First-principles data

- chlorine-passivated Si(100)-2×1 surface with one chlorine atom on each dimer atom, etch step (*Si)2(*SiCl)SiCl + CF3(g) → (*Si)2SiCl(CF3) + *SiCl• (CF3• breaking the Si-Si dimer bond), in-plane cell area of 1.18 nm²: r2SCAN+rVV10 Si-C distance at the transition state (a bond that the reaction forms) 2.68 Å, Si-Si distance at the transition state (a bond that the reaction breaks) 2.56 Å